Crystal, Space group, Case, Functional, Remark, Result
gas-phase proton-transfer reaction MoO2Cl2 + CH3SH → MoO2(CH3S)Cl + HCl, -, -, transition-state theory with Eckart tunneling on PBE0-D3(BJ)//ωB97X-D3(BJ), the same calculation in ωB97M-V missed its lab check on rates, log10 k_HPL at 100 °C (k in cm³/molecule/s) -20.6; log10 k_HPL at 200 °C (k in cm³/molecule/s) -19.3; log10 k_HPL at 300 °C (k in cm³/molecule/s) -18.4; log10 k_HPL at 400 °C (k in cm³/molecule/s) -17.8
bare GaN(10-10), -, "ordered monolayer of the carboxylic acid C5H10O2 (R-COOH → RCOO* + H*, R = butyl, H* on a surface anion)", optB88-vdW on rev-vdW-DF2 geometries, "not checked against measurements; a small difference, which magnifies errors", differential reaction energy per molecule from 2.43 to 3.04 molecules/nm² (negative = favorable) -4.0 eV; differential reaction energy per molecule from 3.04 to 4.06 molecules/nm² (negative = favorable) -2.6 eV
bare (-111) surface of monoclinic HfO2, -, "band of the antisymmetric Hf-O stretch of O bonded to three Hf and Mo (mixed with the Hf-F stretch of F bonded to Hf and Mo; one mode per cell) at the reacting site after the step MoF6 → MoF5* + F*, supercell cross-section 1.3 nm²", DFT (PBEsol), "not checked against measurements; other bonds also changed, which the equation doesn't show; the product may have lower forms; less sure, as it couples to atoms that were held; rough, from few k-points", total in-plane IR intensity per cell (both components added) 160 km/mol
bixbyite In2O3, Ia-3, "N on O's site next to interstitial H, net spin 1 μB at charge +1 and 0 μB at charge 0, in a metastable form at charge +1", HISS, one charge is never the lowest (negative U); the host also self-traps holes; such values missed their lab check, "vertical luminescence energy for valence-band hole capture, initial defect charge 0 0.30 eV; vertical optical transition energy for hole ionization at q = +1 2.47 eV"
magnesium cluster (n = 6) on a bare InP(110) substrate, -, no reaction with the surface, rev-vdW-DF2, "the same calculation in r2SCAN+rVV10 missed its lab check; a larger cell may hold a lower, longer shape; the flat form isn't level", energy difference between heaped or upright and flat-lying structures (former minus latter) 0.53 eV
amorphous In-Ga-Zn oxide (In:Ga:Zn = 1:3:2), -, "Zn atom (neighbours O at 1.91, 2.01, 2.07 and 2.08 Å; nearest metal Ga at 3.08 Å; 2.51 Å from the defect) at interstitial H (charge +1; as a hydroxyl; nearest metals Zn at 2.5 Å, Zn at 2.5 Å, In at 2.6 Å, In at 2.7 Å and In at 2.8 Å)", HSE06 ΔSCF on r²SCAN geometries, "not checked against measurements; a learned potential made the glass; without the cell's charged background, about 0.2 eV higher per unit of positive charge", Zn 2p core-level binding energy shift relative to the Zn average in the defect-free film 0.47 eV
Os, P63/mmc, "free-standing 1.08 nm thick (0001) film, 5 atomic layers, with 7.7 O atoms/nm² adsorbed in an ordered layer on the top face", RPBE on rescaled r²SCAN geometries, -, Fermi-level DOS normalized per conductor atom 0.794 states/(eV atom)
atomic I adsorbed on Ru/Si-terminated CsCl-type RuSi(110) precovered with 14.4 Si per nm², -, cell cross-section 0.97 nm^2, rev-vdW-DF2, the surface itself rearranges, net atoms-in-molecules (AIM) charge of the adsorbate -0.48 e; Δφ on adsorption 0.50 eV; highest harmonic vibrational frequency of the adsorbate 135 cm^-1